{"formula": "Sn₂CaTe₃", "sg": "#65", "xc": "DFT (r2SCAN)", "net magnetization [Bohr magnetons per atom]": 0.00}
{"formula": "Cr₂Te₃O₉", "sg": "#176", "xc": "DFT (r2SCAN)", "net magnetization [Bohr magnetons per atom]": 0.00}
{"formula": "Ac₄SbAs₂N", "sg": "#122", "xc": "DFT (r2SCAN)", "net magnetization [Bohr magnetons per atom]": 0.00}
{"formula": "Sc11W5O32", "sg": "P2", "xc": "r2SCAN+U", "remark": "the magnetic order is undecided", "net magnetization [Bohr magnetons per atom]": 0.02}
{"formula": "Sc₁₀Cu₄Tl₅S₂₀", "sg": "#63", "xc": "r2SCAN+rVV10", "net magnetization [Bohr magnetons per atom]": 0.00}
{"formula": "Pd₂ScNa", "sg": "#225", "xc": "DFT (r2SCAN)", "net magnetization [Bohr magnetons per atom]": 0.00}
{"formula": "Cu₂SiSe₃", "sg": "#44", "xc": "r2SCAN+rVV10", "net magnetization [Bohr magnetons per atom]": 0.00}
{"formula": "W2AlGeSi2", "sg": "P4mm", "xc": "DFT (r2SCAN)", "net magnetization [Bohr magnetons per atom]": 0.00}
{"formula": "Pt₂Ru₃", "sg": "#166", "xc": "DFT (r2SCAN)", "net magnetization [Bohr magnetons per atom]": 0.00}
{"formula": "RhPd₅Te₄", "sg": "#5", "xc": "DFT (PBEsol)", "net magnetization [Bohr magnetons per atom]": 0.00}
{"formula": "WTiHfC₃", "sg": "#44", "xc": "DFT (r2SCAN)", "net magnetization [Bohr magnetons per atom]": 0.00}
{"formula": "MnSr₂O₃I", "sg": "#129", "xc": "r2SCAN+rVV10", "remark": "the magnetic order is undecided", "net magnetization [Bohr magnetons per atom]": 0.57}
{"formula": "ordered Zn₇In₀.₅Ga₁.₅O₁₀", "sg": "#10", "xc": "DFT (PBEsol)", "net magnetization [Bohr magnetons per atom]": 0.00}
{"formula": "Pt15Zn13Al4", "sg": "P4mm", "xc": "DFT (r2SCAN)", "net magnetization [Bohr magnetons per atom]": 0.00}
{"formula": "Ca3Lu2Ge5", "sg": "Cmcm", "xc": "DFT (r2SCAN)", "net magnetization [Bohr magnetons per atom]": 0.00}
{"formula": "ZnCu₂₂Yb₆", "sg": "#225", "xc": "DFT (r2SCAN)", "net magnetization [Bohr magnetons per atom]": 0.00}
{"formula": "TaHf₃Sc₄N₈", "sg": "#166", "xc": "DFT (r2SCAN)", "net magnetization [Bohr magnetons per atom]": 0.00}
{"formula": "Na₃Ge₃TaSi₂O₁₄", "sg": "#1", "xc": "DFT (r2SCAN)", "net magnetization [Bohr magnetons per atom]": 0.00}
{"formula": "RhTi2Se4", "sg": "C2/m", "xc": "DFT (r2SCAN)", "net magnetization [Bohr magnetons per atom]": 0.00}
{"formula": "PbSiO₃", "sg": "#13", "xc": "hybrid DFT (HSE06)", "net magnetization [Bohr magnetons per atom]": 0.00}
{"formula": "In₂Pd₂Ni₄N", "sg": "#123", "xc": "DFT (r2SCAN)", "net magnetization [Bohr magnetons per atom]": 0.00}
{"formula": "SbP3N6", "sg": "P-43m", "xc": "r2SCAN+rVV10", "net magnetization [Bohr magnetons per atom]": 0.00}
{"formula": "AlNi₆Fe", "sg": "#123", "xc": "DFT (r2SCAN)", "net magnetization [Bohr magnetons per atom]": 0.79}
{"formula": "TaZnPbLiO₆", "sg": "#146", "xc": "r2SCAN+rVV10", "net magnetization [Bohr magnetons per atom]": 0.00}
{"formula": "In₂C₃N₆", "sg": "#167", "xc": "DFT (r2SCAN)", "net magnetization [Bohr magnetons per atom]": 0.00}
{"formula": "RbAcS2", "sg": "R-3m", "xc": "r2SCAN+rVV10", "net magnetization [Bohr magnetons per atom]": 0.00}
{"formula": "Ti₇Cl₁₆", "sg": "#14", "xc": "r2SCAN+U", "net magnetization [Bohr magnetons per atom]": 0.00}
{"formula": "Pt₅Ni₂Co₅", "sg": "#2", "xc": "DFT (r2SCAN)", "net magnetization [Bohr magnetons per atom]": 1.17}
{"formula": "Zn₃Ni₂Ca₆As₆", "sg": "#189", "xc": "r2SCAN+rVV10", "net magnetization [Bohr magnetons per atom]": 0.00}
{"formula": "V2Sb2O7", "sg": "P21/c", "xc": "r2SCAN+U", "remark": "the magnetic order is undecided", "net magnetization [Bohr magnetons per atom]": 0.00}
{"formula": "CaLu2O4", "sg": "P4122", "xc": "DFT (r2SCAN)", "net magnetization [Bohr magnetons per atom]": 0.00}
{"formula": "Sn₁₂Ti₃TeO₃₂", "sg": "#69", "xc": "r2SCANh", "net magnetization [Bohr magnetons per atom]": 0.00}